compound & system & theory & remark & ¹¹⁵In NMR quadrupolar coupling parameter C_Q [MHz] \\
\hline
In-Ga-Zn oxide (amorphous, 3:2:1 metal atomic ratio) & In atom (bonded to 6 O; 3.39 Å from the defect) at an O vacancy (charge +2; the missing O was bonded to 1 In and 2 Ga; nearest metals In at 2.3 Å, Ga at 2.3 Å, Ga at 2.4 Å, In at 2.9 Å and In at 3.4 Å) & LAK on r²SCAN geometries & such values missed their lab check, which had only other elements; a learned potential made the glass; includes a lasting rearrangement of the glass & -80 \\
non-crystalline In-Zn oxide of metal composition In:Zn = 5:1 & In atom (bonded to 6 O; 3.25 Å from the defect) at an O vacancy holding two H (charge 0; as two H on metals; the missing O was bonded to 3 In; nearest metals In at 2.0 Å, In at 2.1 Å, In at 2.2 Å, In at 3.3 Å and Zn at 3.3 Å) & LAK on r²SCAN geometries & such values missed their lab check, which had only other elements; a learned potential made the glass & -279 \\